Simulation summary

Compound	Method	Remark	Result
amorphous Hf0.9Pr0.1O1.95 in contact with GaN	dielectric-dependent PBE0	a learned potential made the glass; 4f levels left out	calculated insulator gap 5.988 eV
amorphous-SiO2/mostly crystalline HfO2 interface with an oxide layer of Ca and Zr in a 50:50 ratio	r²SCAN with HSE06's opening	a learned potential made the glass	calculated slab gap 4.949 eV
Au(001)/CaO(110)	r²SCAN+rVV10	this method failed a lab check: a work of adhesion's change between two substrates	work of separation 1.45 J/m²; work of adhesion (at most twice the metal's surface energy) 1.45 J/m²; contact angle 88 degrees
trigonal Si3N4(10-10) grown on La2Hf2O7(110)	r²SCAN+rVV10 with HSE06 band edges	-	valence offset (film less substrate) 0.84 eV; conduction offset (film less substrate) 1.08 eV
P63/mcm Nb5N6(10-12) on Pnma Ca2GeO4(100)	r²SCAN+rVV10	this method failed a lab check: work of separation	work of separation 1.41 J/m²
amorphous P0.5Sc0.5O1.71N0.19 in contact with 4H-SiC	r²SCAN with hybrid band edges	a learned potential made the glass; this method failed a lab check: barrier for electrons	electron barrier 2.414 eV
largely disordered Sr3Mo gate on amorphous HfSiO4, with 7 interfacial O atoms per nm²	DFT-r2SCAN	a learned potential made the glass; this method failed its lab check	effective work function 3.557 eV
PtCoO2–c-BN(110) interface	r²SCAN with HSE06 band edges	this method failed its lab check	electron barrier 4.58 eV; hole barrier 1.20 eV
trigonal La2O3(0001)/bcc W(111) interface	r²SCAN+rVV10	an idealized interface; this method failed its lab check	inverse interface capacitance with relaxed ions 0.8 m²/F; added equivalent oxide thickness with relaxed ions 0.3 Å
Pd(111)/NaF(001)	r²SCAN+rVV10	-	spacing 2.72 Å
ZrW2(110)/c-BN(110) interface	r²SCAN+rVV10	-	shortest distance across 2.05 Å; interface dipole -1.15 eV
R-3m B(10-11) on Pnma GeS(100)	r²SCAN+rVV10 with HSE06 band edges	-	valence offset (film less substrate) 1.15 eV; conduction offset (film less substrate) 1.52 eV
In0.875Al0.125Sb/In0.625Al0.375Sb on InSb(110)	HSE06 + spin-orbit coupling	-	electron barrier from the first layer into the second 0.157 eV; hole barrier from the first layer into the second 0.055 eV; calculated first layer's gap 0.216 eV; calculated second layer's gap 0.428 eV
Fe–SiGe(001) interface	r²SCAN with HSE06 band edges	-	electron barrier 0.68 eV; hole barrier 0.36 eV
rhombohedral Al2O3(0001) contacted by ScPt(111)	r²SCAN+rVV10 with HSE06 band edges	this method failed a lab check: a barrier's change between two metals on one substrate	electron barrier 3.49 eV; hole barrier 4.70 eV
largely disordered Sc3Ti gate on amorphous Al2O3, with 2 interfacial O atoms per nm²	DFT-r2SCAN	a learned potential made the glass	work function of the parted electrode 3.239 eV; unrelaxed work of separation 4.495 J/m²